DFT results

Crystal  Space group  Method  Longitudinal speed of sound [km/s]  Transverse speed of sound [km/s]  Debye temperature [K]
CsCl-type TmCd  Pm-3m  DFT (PBE)  3.27  1.75  194